DFT results

Crystal; Space group; Case; Method; Result
stannite-type copper cadmium tin sulfide; -; under uniaxial strain of +2.4% in the [001] direction, other dimensions fixed; DFT (PBEsol); lowest optical phonon at the zone centre (negative if imaginary) 63.39 cm⁻¹
β-ErH2; Fm-3m; +2% biaxial strain in the (110) plane; SevenNet-0 (machine-learned potential); "energy relative to the unstrained cell 3.541 meV/atom; mean in-plane stress, positive in tension 2.547 GPa"
HfTaNbC3; P3m1; biaxial ε_∥ = +1.2%, (11-20) plane; r2SCAN meta-GGA; strain normal to the (11-20) plane -0.679 %
beta-cobalt pyroarsenate; -; -; HISS; largest spin moment on one atom 2.742 μB
Al5P2AsN2; I-4m2; at 3 GPa; DFT-LDA; "lowest optical phonon at the zone centre (negative if imaginary) 69.89 cm⁻¹; mean electronic relative permittivity 8.059; long-wavelength refractive index (mean over directions) 2.839"
SiGe7; Pmm2; -; GFN1-xTB (tight binding); volume 24.0 Å³ per atom
YAgSSe; Cmm2; -; r2SCAN meta-GGA; "mean electronic relative permittivity 7.455; long-wavelength refractive index (mean over directions) 2.731"
Bi3InS6; R3m; biaxial ε_∥ = +4.5%, (0001) plane; DD-RSH-CAM+SOC; theoretical band gap 0.63 eV